Calculated properties

TiHf<sub>2</sub>Ge<sub>6</sub> [C222] / SevenNet-0 (machine-learned potential) / formation energy from the elements -0.47 eV per atom
Hg<sub>4</sub>Se<sub>3</sub>Te [R3m] / PET-OMat-S (machine-learned potential) / formation energy from the elements -0.18 eV per atom
MgCuP [P6<sub>3</sub>mc] / PBEsol / formation energy from the elements -0.42 eV per atom
CaIrAu [Imma] / vdW-DF-cx (remark: doubtful: it includes the strain energy of another functional's geometry) / formation energy from the elements -0.45 eV per atom
SrMg<sub>3</sub>Ag<sub>2</sub> [P6/mmm] / TPSS (remark: doubtful: it includes the strain energy of another functional's geometry) / formation energy from the elements -0.17 eV per atom
BaSr<sub>3</sub>Hf<sub>4</sub>O<sub>12</sub> [P4/mmm] / PBEsol (remark: doubtful: two programs disagree under PBEsol) / formation energy from the elements -3.39 eV per atom
Sc<sub>2</sub>InAlN<sub>4</sub> [R3m] / vdW-DF3-opt2 / formation energy from the elements -1.34 eV per atom
TiPd2Cu [I4/mmm] / r2SCAN+SOC / formation energy from the elements -0.54 eV per atom
Cd<sub>3</sub>Mg<sub>2</sub>STe<sub>4</sub> [R3m] / r2SCAN / formation energy from the elements -0.80 eV per atom
CoCu<sub>7</sub> [Fm-3m] / PET-OMat-S (machine-learned potential) (remark: not the ground state) / formation energy from the elements 0.08 eV per atom
KCdTlCl<sub>6</sub> [P312] / r2SCAN / formation energy from the elements -1.38 eV per atom
AgSb<sub>3</sub>O<sub>6</sub> [P2/m] / r2SCAN / formation energy from the elements -1.02 eV per atom